Computed values

According to spin-polarized r2SCAN+rVV10 on geometries relaxed without spin, the short-circuited TiN(111)/Pca2_1-HfO2(001)/TiN(111) heterostructure with each electrode terminated by its Ti plane (8 cation planes thick, rock-salt TiN strained to fit the film, abrupt single-domain model, polarization counted from cubic fluorite, with 1/2 O added and 1/2 H added for each outermost cation at its top interface, at the bottom electrode) (remark: the same calculation in r2SCAN+rVV10 missed its lab check; includes any change in the interface's bonding) has a change in electron Schottky barrier height on polarization reversal (P away from minus toward the electrode) of -0.19 eV.
According to RPBE on r2SCAN+rVV10 geometries, a w-Al0.67Sc0.33N(0001) capacitor (Pt(111) electrodes, shorted, V = 0) (8 cation planes thick, ordered alloy with zigzag chains of the rarer cation, fcc Pt strained to fit the film, abrupt single-domain model, with Sc in place of all the outermost cations at its top interface, at the top electrode) (remark: the same calculation in r2SCAN+rVV10 missed its lab check; includes any change in the interface's bonding) has a change in electron Schottky barrier height on polarization reversal (P away from minus toward the electrode) of -0.71 eV.
At the PBEsol with a finer k-mesh on r2SCAN+rVV10 geometries level, a short-circuited W(110)/ZrO2(001)/W(110) capacitor with a polar Pca2_1 film (8 cation planes thick, bcc W strained to fit the film, abrupt single-domain model, polarization counted from cubic fluorite, with 1/2 O removed for each outermost cation at its top interface, at the bottom electrode) (remark: the same calculation in r2SCAN+rVV10 missed its lab check; includes any change in the interface's bonding) shows a change in electron Schottky barrier height on polarization reversal (P away from minus toward the electrode) of -0.36 eV.
At the TASK on r2SCAN+rVV10 geometries level, the bottom Pt(111) / wurtzite Al0.67Sc0.33N (0001) / top W(110) capacitor at short circuit (8 cation planes thick, ordered alloy with zigzag chains of the rarer cation, fcc Pt and bcc W strained to fit the film, abrupt single-domain model, at the bottom electrode) (remark: the same calculation in r2SCAN+rVV10 missed its lab check; an electrode reconstructed; includes any change in the interface's bonding) shows a change in electron Schottky barrier height on polarization reversal (P away from minus toward the electrode) of -0.43 eV.
At the PBEsol with a finer k-mesh on r2SCAN+rVV10 geometries level, a short-circuited W(110)/Hf0.5Zr0.5O2(001)/W(110) capacitor with a polar Pca2_1 film (8 cation planes thick, ordered alloy, bcc W strained to fit the film, abrupt single-domain model, polarization counted from cubic fluorite, with Nb in place of the metal of the electrode's first plane at its top interface, at the bottom electrode) (remark: the same calculation in r2SCAN+rVV10 missed its lab check; includes any change in the interface's bonding) shows a change in electron Schottky barrier height on polarization reversal (P away from minus toward the electrode) of -0.53 eV.
At the PBEsol on r2SCAN+rVV10 geometries level, a w-Zn0.67Mg0.33O(0001) capacitor (Rh(111) electrodes, shorted, V = 0) (8 cation monolayers, chemically ordered with zigzag rows of the minor cation, single-domain state, abrupt contacts to fcc Rh strained onto the film) (remark: the same calculation in r2SCAN+rVV10 missed its lab check; a band edge is near the Fermi level in r2SCAN+rVV10, so carriers may spill into the film; includes any change in the interface's bonding) shows a change in electron Schottky barrier height on polarization reversal (P away from minus toward the electrode) of -0.57 eV.
According to r2SCAN+rVV10, a w-Al0.67Sc0.33N(0001) capacitor (Mo(110) electrodes, shorted, V = 0) (8 cation planes thick, ordered alloy with zigzag chains of the rarer cation, at +2% biaxial strain, bcc Mo strained to fit the film, abrupt single-domain model) (remark: this method missed its lab check; the electrode is strained by up to 5.7%; includes any change in the interface's bonding) has a change in electron Schottky barrier height on polarization reversal (P away from minus toward the electrode) of -0.25 eV and an effective electrode screening length (λ_eff) of -0.011 angstrom.
At the PBEsol on r2SCAN+rVV10 geometries level, a shorted capacitor of polar (Pca21) Hf0.5Zr0.5O2 (111) between Pt(111) electrodes (6 cation planes thick, ordered alloy, fcc Pt strained to fit the film, abrupt single-domain model, polarization counted from cubic fluorite, with Si in place of all the outermost cations at its top interface, at the bottom electrode) (remark: the same calculation in r2SCAN+rVV10 missed its lab check; an electrode reconstructed; rough, as the potential in the film isn't linear; includes any change in the interface's bonding) shows a change in electron Schottky barrier height on polarization reversal (P away from minus toward the electrode) of -0.21 eV.
At the LDA on r2SCAN+rVV10 geometries level, wurtzite Al0.67Sc0.33N(0001) sandwiched between short-circuited Co(0001) electrodes (8 cation monolayers, zigzag-chain minority-cation order, hcp Co epitaxially strained to the film, abrupt interfaces, single-domain state) (remark: the same calculation in r2SCAN+rVV10 missed its lab check; an electrode reconstructed; includes any change in the interface's bonding) shows a change in electron Schottky barrier height on polarization reversal (P away from minus toward the electrode) of -0.05 eV.
According to LDA on r2SCAN+rVV10 geometries, a shorted capacitor of polar (Pca21) Hf0.5Zr0.5O2 (001) on Ti-ended TiN(111) and under RuAl(110) (8 cation planes thick, ordered alloy, rock-salt TiN and CsCl-type RuAl strained to fit the film, abrupt single-domain model, polarization counted from cubic fluorite, at the top electrode) (remark: the same calculation in r2SCAN+rVV10 missed its lab check; includes any change in the interface's bonding) has a change in electron Schottky barrier height on polarization reversal (P away from minus toward the electrode) of -0.30 eV.
According to LDA on r2SCAN+rVV10 geometries, a shorted capacitor of wurtzite ZnO (0001) between Hf(0001) electrodes (8 cation planes thick, hcp Hf strained to fit the film, single domain) (remark: the same calculation in r2SCAN+rVV10 missed its lab check; an interface reacted; sensitive to the k-mesh; a band edge is near the Fermi level in r2SCAN+rVV10, so carriers may spill into the film; includes any change in the interface's bonding) has a change in electron Schottky barrier height on polarization reversal (P away from minus toward the electrode) of -0.23 eV.
At the TASK on r2SCAN+rVV10 geometries level, the short-circuited IrO2(100)/Pca2_1-Hf0.5Zr0.5O2(001)/IrO2(100) heterostructure with each electrode terminated by its O plane (8 cation planes thick, ordered alloy, rutile IrO2 strained to fit the film, abrupt single-domain model, polarization counted from cubic fluorite, with 1/2 N added for each outermost cation at its top interface, at the bottom electrode) (remark: the same calculation in r2SCAN+rVV10 missed its lab check; an electrode reconstructed; includes any change in the interface's bonding) shows a change in electron Schottky barrier height on polarization reversal (P away from minus toward the electrode) of 2.10 eV.
According to PBEsol with a finer k-mesh on r2SCAN+rVV10 geometries, a short-circuited Pt(111)/HfO2(001)/Pt(111) capacitor with a polar Pca2_1 film (thickness 8 cation planes, fcc-Pt strained in plane to the ferroelectric, atomically sharp interfaces, monodomain, polarization with respect to the cubic fluorite phase) (remark: the same calculation in r2SCAN+rVV10 missed its lab check; the electrode is strained by up to 6.2%; an electrode reconstructed; includes any change in the interface's bonding) has a change in electron Schottky barrier height on polarization reversal (P away from minus toward the electrode) of -0.52 eV.
At the PBEsol with a finer k-mesh on r2SCAN+rVV10 geometries level, the short-circuited Ir/o-Hf0.5Zr0.5O2/Ir heterostructure (polar Pca2_1 phase, all layers (111)-oriented) (6 cation planes thick, ordered alloy, fcc Ir strained to fit the film, abrupt single-domain model, polarization counted from cubic fluorite, with 1/2 O removed and 1/2 F added for each outermost cation at its top interface, at the bottom electrode) (remark: the same calculation in r2SCAN+rVV10 missed its lab check; includes any change in the interface's bonding) shows a change in electron Schottky barrier height on polarization reversal (P away from minus toward the electrode) of -0.16 eV.
At the TASK on r2SCAN+rVV10 geometries level, the short-circuited TaN(111)/Pca2_1-Hf0.5Zr0.5O2(001)/TaN(111) heterostructure with each electrode terminated by its Ta plane (8 cation planes thick, ordered alloy, rock-salt TaN strained to fit the film, abrupt single-domain model, polarization counted from cubic fluorite, with 1/2 O removed and 1/2 N added for each outermost cation at its top interface, at the top electrode) (remark: the same calculation in r2SCAN+rVV10 missed its lab check; an electrode reconstructed; a band edge is near the Fermi level in r2SCAN+rVV10, so carriers may spill into the film; electrons in the film probably pin an interface's barrier; includes any change in the interface's bonding) shows a change in electron Schottky barrier height on polarization reversal (P away from minus toward the electrode) of 1.47 eV.
According to RPBE on r2SCAN+rVV10 geometries, a short-circuited Ir(111)/HfO2(001)/Ir(111) capacitor with a polar Pca2_1 film (thickness 8 cation planes, fcc-Ir strained in plane to the ferroelectric, atomically sharp interfaces, monodomain, polarization with respect to the cubic fluorite phase) (remark: the same calculation in r2SCAN+rVV10 missed its lab check; the electrode is strained by up to 6.4%; includes any change in the interface's bonding) has a change in electron Schottky barrier height on polarization reversal (P away from minus toward the electrode) of -0.31 eV.